{"compound": "WSiO5", "space_group": "Pnma, No. 62", "method": "r2SCAN", "K0 [GPa]": 166}
{"compound": "Sr4Nb3O10 (strontium niobium oxide)", "space_group": "I4/mmm, No. 139", "method": "r2SCAN", "K0 [GPa]": 164}
{"compound": "In2Ti2O7", "space_group": "Fd-3m", "method": "r2SCAN", "K0 [GPa]": 206}
{"compound": "LaRuSi (lanthanum ruthenium silicide)", "space_group": "P4/nmm, No. 129", "method": "r2SCAN+rVV10", "K0 [GPa]": 77}
{"compound": "Sc2Ni3IrGe4 (scandium nickel iridium germanide)", "space_group": "P4mm, No. 99", "method": "r2SCAN", "K0 [GPa]": 142}
{"compound": "Mn2SiO4", "space_group": "Pnma", "method": "r2SCAN+U", "K0 [GPa]": 129, "experiment": "bulk modulus = 131 GPa (olivine)"}
{"compound": "cadmium orthoborate", "space_group": "P-1, No. 2", "method": "r2SCAN", "K0 [GPa]": 110}
{"compound": "intermetallic LiAgZn6", "space_group": "Pmm2, No. 25", "method": "r2SCAN", "K0 [GPa]": 84}